| Crystal | Space group | Case | Theory | Remark | Result |
|---|---|---|---|---|---|
| Co-Al compound CoAl3 | P4/mmm, tetragonal | - | PBEsol | - | lowest optical phonon at the zone centre (negative if imaginary) 99.43 cm⁻¹ |
| hafnium triselenide | P2_1/m, monoclinic | - | HSE06+D3(BJ) | - | volume 22.3 Å³ per atom |
| CuHg2InTe4 (copper mercury indium telluride) | Cm, monoclinic | - | HSE06 | - | energy of formation -0.34 eV per atom |
| HfGa2 | Cmcm | - | LDA | - | energy of formation -0.43 eV per atom |
| MoTaC2 | P63/mmc | - | r2SCAN | - | density of states within about 0.2 eV of the Fermi level 0.435 states/eV per atom |
| MgY4Se7 (magnesium yttrium selenide) | Cm, monoclinic | - | mBEEF | - | hole mass (harmonic mean over directions) 0.556 m_e |
| MoVS2Se2 | P3m1, trigonal | at 2 GPa | r2SCAN+D3(BJ) | - | volume 18.2 Å³ per atom |
| Ru3Ge2 (ruthenium germanide) | P-3m1, trigonal | - | WC | - | calculated band gap 0.00 eV |
| Ti-Au-Al compound TiAuAl | I4mm, tetragonal | - | PBEsol | - | lowest optical phonon at the zone centre (negative if imaginary) 126.5 cm⁻¹; resistivity from phonons at 300 K (in the basal plane) 18.41 μΩ cm; resistivity from phonons at 300 K (along c) 18.21 μΩ cm; electron-phonon coupling constant λ 0.299; electrons' mean free path at 300 K 8.442 nm |
| In5AlSb6 (indium aluminum antimonide) | Pmm2, orthorhombic | - | r2SCAN | - | lowest optical phonon at the zone centre (negative if imaginary) 34.07 cm⁻¹; mean lattice thermal conductivity at 300 K 10.68 W/(m K); mean lattice thermal conductivity at 300 K with a single isotope of each element 10.73 W/(m K) |
| TlMgBiBr6 (thallium magnesium bismuth bromide) | P312, trigonal | - | PBEsol | - | calculated smallest direct gap 2.987 eV |
| CsNaS (cesium sodium sulfide) | R-3m, rhombohedral | - | PET-OMAD-S (machine-learned potential) | - | shear modulus (Hill average) 6.79 GPa; Young's modulus (Hill average) 17.30 GPa; elastic constant C11 26.24 GPa; elastic constant C12 9.47 GPa; elastic constant C13 11.02 GPa; elastic constant C33 11.38 GPa |
| KRb3Ge2As4 | Cm, monoclinic | - | evGW0@r2SCAN | - | calculated band gap 1.96 eV |
| Hf2AsTe2 | C2/m, monoclinic | - | BEEF-vdW | - | density of states within about 0.4 eV of the Fermi level 0.328 states/eV per atom |
| MgTi4InN2 (magnesium titanium indium nitride) | P-6m2, hexagonal | - | PBEsol | without LO-TO splitting | top optical phonon 607 cm⁻¹ |
| Ga4P2AsSb | P3m1 | - | PBEsol | - | elastic constant C44 33.06 GPa; Poisson's ratio (Hill average) 0.260; Vickers hardness (empirical estimate) 5.830 GPa; longitudinal speed of sound in a polycrystal 4.927 km/s; transverse speed of sound in a polycrystal 2.805 km/s; elastic Debye temperature 327.7 K |
| CrNi4 | I4/m | - | BEEF-vdW | - | lowest optical phonon at the zone centre (negative if imaginary) 196.0 cm⁻¹ |
| ZrMoN (zirconium molybdenum nitride) | P31m, trigonal | - | PBEsol | - | resistivity at 300 K 35.6 μΩ cm |
| ZnInGaHfN4 | Pm | - | optB88-vdW | - | volume 13.9 Å³ per atom |
| Ag2HgSnS2Se2 | Fmm2 | +1.2% biaxial strain in the (001) plane | r2SCAN | doubtful: the gap is so narrow that the bands may be crossed or inverted | calculated smallest direct gap 0.032 eV |
| CaIr3B (calcium iridium boride) | Pm-3m, cubic | - | SevenNet-l3i5 (machine-learned potential) | - | shear modulus (Hill average) 45.87 GPa; Young's modulus (Hill average) 126.8 GPa; Poisson's ratio (Hill average) 0.382; longitudinal speed of sound in a polycrystal 4.181 km/s; transverse speed of sound in a polycrystal 1.829 km/s; elastic Debye temperature 248.2 K |
| Sr-Ca-Zn compound Sr2CaZn | P4mm, tetragonal | - | PBEsol | - | lowest optical phonon at the zone centre (negative if imaginary) 55.99 cm⁻¹; resistivity from phonons at 300 K (in the basal plane) 28.74 μΩ cm; resistivity from phonons at 300 K (along c) 23.07 μΩ cm; electron-phonon coupling constant λ 0.222 |
| ordered TiS0.25Te1.75 | P3m1, trigonal | - | PET-MAD-S 1.6 (machine-learned potential) | doubtful: it includes the strain energy of another functional's geometry | energy of formation -0.79 eV per atom |
| W-Ru-Pt compound WRu2Pt | P4/mmm, tetragonal | - | BEEF-vdW | - | density of states within about 0.2 eV of the Fermi level 0.515 states/eV per atom; mean Fermi velocity 5.160 10⁵ m/s; Drude plasma energy (mean over directions) 5.420 eV; Drude plasma energy (in the basal plane) 5.587 eV; Drude plasma energy (along c) 5.069 eV; resistivity times mean free path, ρλ (mean over directions) 10.92 10⁻¹⁶ Ω m² |
| Ca2IrInN | P4/mmm | - | PET-OMat-S (machine-learned potential) | - | lowest optical phonon at the zone centre (negative if imaginary) 17.58 cm⁻¹ |
| TiSi2C3 | Pmm2, orthorhombic | - | HSE06 | - | calculated smallest direct gap 2.306 eV |
| LiCuGa2Se4 (lithium copper gallium selenide) | I-4, tetragonal | [110] axis strained uniaxially by +1.5% | HSE06 | - | calculated smallest direct gap 2.077 eV |
| aluminum orthoniobate | Pnc2, orthorhombic | [100] axis strained uniaxially by +1.6% | vdW-DF-cx | - | calculated smallest direct gap 3.295 eV |
| Ti4ZrN4 | I4/m | - | HSE06 | - | energy of formation -1.70 eV per atom |
| V-Mn compound VMn2 | I4/mmm, tetragonal | - | PBEsol | - | volume 11.1 Å³ per atom |
| Y-Cu-Ga compound YCu4Ga2 | I4/mmm, tetragonal | - | LDA | - | density of states within about 0.2 eV of the Fermi level 0.342 states/eV per atom |
| CaAlGaPo4 | I222, orthorhombic | - | HISS | - | lowest optical phonon at the zone centre (negative if imaginary) 34.18 cm⁻¹ |